DFT results

Q: What does GGA-PBEsol give for Sr2RuO2S2 [I4/mmm] (-1.5% biaxial strain in the (110) plane)?
A: The average volume per atom is 17 Å³ per atom.

Q: What does PET-OMat-S (machine-learned potential) give for HfMoTiN3 [P3m1]?
A: The average volume per atom is 11 Å³ per atom.

Q: What does GGA-PBE give for YScGaN3 [I4mm]?
A: The average volume per atom is 12 Å³ per atom.

Q: What does PET-MAD-S 1.6 (machine-learned potential) give for ordered Ge0.4375Si0.5625 [P3m1]?
A: The average volume per atom is 21 Å³ per atom.

Task: estimate the r2SCAN meta-GGA result for B20 ruthenium monosilicide.
Answer: average volume per atom 13 Å³ per atom

Task: estimate the r2SCAN+D3(BJ) result for TlGaSeTe [P-3m1].
Answer: average volume per atom 30 Å³ per atom

Task: estimate the DFT-LDA result for Hf4Al2CN [P-3m1] (+1.5% (0001) biaxial strain).
Answer: average volume per atom 16 Å³ per atom

Q: What does GGA-PBE give for ordered AlTa0.5Nb0.5O4 [I-4]?
A: The average volume per atom is 10 Å³ per atom.